DFT-PBEsol run on (11-20)-oriented Ti2InN MAX phase surface, slab thickness = 6.1 Å finished: surface energy γ = 2.01 J/m²
DFT-PBEsol run on MgYPd, (001) film, about 13 Å thick (on the ordered crystal's own axes), with Lu for the outermost Y finished: density of electronic states g(E) within roughly 0.2 eV on either side of the Fermi level = 0.737 states/eV per atom
DFT-r2SCAN run on LiAgAl2Sn2Se8 (Imm2, No. 44) (remark: doubtful) finished: harmonic mean of the directional hole effective masses = 0.856 m0
DFT (LDA) run on Ni6Sb (P4/mmm, No. 123), neutral Sb-on-Ni antisite (site 1 of 3), Sb-rich limit, 28-atom supercell (remark: doubtful: it includes the strain energy of another functional's geometry) finished: defect formation energy = -0.68 eV
DFT-PBEsol run on Ti3CN2 (P4/nmm, No. 129), neutral N monovacancy (site 2 of 2), 48-atom supercell finished: density of electronic states g(E) within roughly 0.4 eV on either side of the Fermi level = 0.328 states/eV per atom
DFT-PBEsol run on MgCd2Zn3Se6 (Cm, No. 8) finished: modulus of rigidity (Hill average) = 19.94 GPa, Young's modulus (Voigt–Reuss–Hill average) = 53.51 GPa, Hill-averaged Poisson ratio = 0.342
DFT-HSE06 run on NaCuF3 (Pnma), (100) surface, 5.6 Å film finished: maximum spin magnetic moment on a single atom = 0.824 μB
DFT-r2SCAN run on BaIr2B2 (I4/mmm) finished: formation energy from the elements = -0.61 eV atom⁻¹
PBEsol+DMFT run on (100)-oriented inverse trirutile Cr2WO6 surface (P42/mnm, No. 136), slab thickness = 9.1 Å (remark: not the ground state) finished: largest long-lived d-shell local moment in the paramagnetic state = 2.897 μB, instantaneous d-shell moment (maximum over sites) = 3.046 μB
DFT-HSE06 run on Ta4Rh3 (P6/mmm), neutral N interstitial, 28-atom cell (remark: doubtful: the average over energy may be far from the value at the Fermi level itself, and can even change the other way) finished: density of electronic states g(E) within roughly 0.4 eV on either side of the Fermi level = 0.484 states/eV per atom
HISS run on (010)-oriented NbVO5 surface (P21/m, No. 11), slab thickness = 5.5 Å finished: ionization potential = 8.97 eV
OFR2 run on Ra2HgAs2 (P4/mbm), Si substituting for As, 1 in 12 finished: density of electronic states g(E) within roughly 0.4 eV on either side of the Fermi level = 0.422 states/eV per atom